Relaxed structures from a DFT study of the reaction F* + H* → HF(g) (recombinative desorption) at the two atoms of one dimer (Ge-F and Ge-H) on otherwise H-covered Ge(001)-2×1

They can include metastable forms and reference structures, such as a clean host or a free molecule. Learned potentials proposed many of the starting structures, and made any amorphous part.

A slab (FGe112H47), relaxed in r2SCAN+rVV10 with the first 64 atoms held:
160
Lattice="16.001 0 0 0 16.001 0 0 0 25" pbc="T T F"
H 2 0.829 6
H 6 0.829 6
H 10.001 0.829 6
H 14.001 0.829 6
H 2 3.171 6
H 6 3.171 6
H 10.001 3.171 6
H 14.001 3.171 6
H 2 4.829 6
H 6 4.829 6
H 10.001 4.829 6
H 14.001 4.829 6
H 2 7.171 6
H 6 7.171 6
H 10.001 7.171 6
H 14.001 7.171 6
H 2 8.83 6
H 6 8.83 6
H 10.001 8.83 6
H 14.001 8.83 6
H 2 11.172 6
H 6 11.172 6
H 10.001 11.172 6
H 14.001 11.172 6
H 2 12.83 6
H 6 12.83 6
H 10.001 12.83 6
H 14.001 12.83 6
H 2 15.172 6
H 6 15.172 6
H 10.001 15.172 6
H 14.001 15.172 6
Ge 2 2 7
Ge 6 2 7
Ge 10.001 2 7
Ge 14.001 2 7
Ge 2 6 7
Ge 6 6 7
Ge 10.001 6 7
Ge 14.001 6 7
Ge 2 10.001 7
Ge 6 10.001 7
Ge 10.001 10.001 7
Ge 14.001 10.001 7
Ge 2 14.001 7
Ge 6 14.001 7
Ge 10.001 14.001 7
Ge 14.001 14.001 7
Ge 0 2 8.414
Ge 4 2 8.414
Ge 8.001 2 8.414
Ge 12.001 2 8.414
Ge 0 6 8.414
Ge 4 6 8.414
Ge 8.001 6 8.414
Ge 12.001 6 8.414
Ge 0 10.001 8.414
Ge 4 10.001 8.414
Ge 8.001 10.001 8.414
Ge 12.001 10.001 8.414
Ge 0 14.001 8.414
Ge 4 14.001 8.414
Ge 8.001 14.001 8.414
Ge 12.001 14.001 8.414
Ge 4.032 0 9.823
Ge 7.969 0 9.823
Ge 12.033 0 9.822
Ge 15.97 0 9.822
Ge 4.029 3.999 9.82
Ge 7.969 4.001 9.823
Ge 12.032 4.001 9.823
Ge 15.97 4 9.821
Ge 4.031 8 9.823
Ge 7.969 8.001 9.823
Ge 12.033 8 9.824
Ge 15.97 8.001 9.822
Ge 4.029 12.002 9.821
Ge 7.969 12.001 9.823
Ge 12.032 12 9.823
Ge 15.97 12.001 9.821
Ge 2.001 0 11.149
Ge 10.001 0 11.149
Ge 2 4 11.149
Ge 2 8 11.15
Ge 1.999 12.001 11.149
Ge 10 4.002 11.151
Ge 10 8.001 11.151
Ge 10 11.999 11.151
Ge 6.001 0 11.321
Ge 14.002 0 11.32
Ge 5.997 3.997 11.316
Ge 14.002 3.999 11.318
Ge 6.001 8.001 11.321
Ge 14.002 8 11.322
Ge 5.997 12.004 11.316
Ge 14.002 12.002 11.318
Ge 2.001 2 12.512
Ge 10.002 2 12.512
Ge 2 6 12.512
Ge 10.001 6.002 12.519
Ge 2.001 10.001 12.512
Ge 10.002 9.999 12.52
Ge 2.001 14.001 12.512
Ge 10.001 14.001 12.512
Ge 6 2 12.783
Ge 14.003 2 12.782
Ge 5.991 5.995 12.777
Ge 14.006 5.997 12.781
Ge 5.991 10.006 12.777
Ge 14.006 10.004 12.781
Ge 6 14.001 12.783
Ge 14.002 14.001 12.782
Ge 0.119 2 14.072
Ge 3.882 2 14.072
Ge 8.12 1.999 14.072
Ge 11.884 1.999 14.071
Ge 0.12 6 14.072
Ge 3.88 6 14.073
Ge 8.103 5.972 14.071
Ge 11.892 5.995 14.074
Ge 0.12 10.001 14.072
Ge 3.88 10.001 14.074
Ge 8.102 10.03 14.072
Ge 11.893 10.006 14.074
Ge 0.119 14.001 14.072
Ge 3.882 14 14.073
Ge 8.12 14.003 14.072
Ge 11.884 14.001 14.071
Ge 0.753 0 15.333
Ge 3.248 0 15.333
Ge 8.754 0 15.333
Ge 11.249 0 15.333
Ge 0.753 4 15.333
Ge 3.248 4 15.335
Ge 8.758 3.989 15.344
Ge 11.253 3.997 15.337
Ge 0.755 8 15.332
Ge 3.251 8 15.336
Ge 8.783 8.001 15.268
Ge 11.288 8.001 15.336
Ge 0.753 12.001 15.333
Ge 3.248 12.001 15.335
Ge 8.758 12.013 15.344
Ge 11.252 12.004 15.338
H 0.216 -0.001 16.774
H 3.784 0.001 16.775
H 8.218 0 16.774
H 11.786 0 16.775
H 0.216 3.999 16.775
H 3.784 4.001 16.776
H 8.218 3.991 16.781
H 11.79 3.997 16.778
H 0.216 8 16.773
H 3.787 8.001 16.776
H 11.779 8.001 16.791
H 0.216 12 16.774
H 3.785 12.002 16.776
H 8.217 12.01 16.781
H 11.789 12.005 16.779
F 8.179 8.001 16.922
